{"compound": "Ca6GaN5", "space_group": "P6_3/mcm", "method": "G0W0 with spin-orbit coupling", "calculated band gap E_g [eV]": 1.74}
{"compound": "Y11Al20VO48", "space_group": "F222", "method": "DFT-HSE06", "calculated band gap E_g [eV]": 4.16}
{"compound": "clinopyroxene SrCoGe2O6", "method": "DFT-HSE06", "calculated band gap E_g [eV]": 3.51}
{"compound": "KNaTiO3", "space_group": "Cmcm", "method": "DFT-HSE06", "calculated band gap E_g [eV]": 5.41}
{"compound": "Lu2GeO5", "space_group": "C2/c", "method": "DFT-HSE06", "calculated band gap E_g [eV]": 5.49}
{"compound": "CaAg2Cd9", "space_group": "I4_1/amd", "method": "DFT-r2SCAN", "calculated band gap E_g [eV]": 0.00}
{"compound": "ordered Zr0.5Ti0.5S3", "space_group": "Pm", "method": "DD-r2SCANH with spin-orbit coupling", "calculated band gap E_g [eV]": 1.61}
{"compound": "zinc-blende beryllium monosulfide", "space_group": "F-43m", "method": "DD-RSH-CAM", "calculated band gap E_g [eV]": 4.69, "lab value": "band gap 5.5 eV"}
{"compound": "β-dibarium titanate", "method": "DFT-PBEsol", "calculated band gap E_g [eV]": 4.24}
{"compound": "Ca3VN3", "space_group": "Cmcm", "method": "GW (G0W0@r2SCAN)", "calculated band gap E_g [eV]": 1.68}
{"compound": "cubic perovskite lead zirconium oxide", "method": "DFT-HSE06", "calculated band gap E_g [eV]": 3.48}
{"compound": "TmRuZn", "space_group": "Imma", "method": "DFT-r2SCAN", "remark": "4f levels left out", "calculated band gap E_g [eV]": 0.00}
{"compound": "β-zirconium nitride bromide", "method": "DFT-HSE06", "calculated band gap E_g [eV]": 2.36}
{"compound": "Ac4Ir2I", "space_group": "R-3m", "method": "r2SCAN+D4", "calculated band gap E_g [eV]": 0.00}
{"compound": "La2SiP", "space_group": "Cmcm", "method": "DFT-HSE06", "calculated band gap E_g [eV]": 0.00}
{"compound": "Mg3Ir5B2", "space_group": "Pbam", "method": "DFT-r2SCAN", "calculated band gap E_g [eV]": 0.00}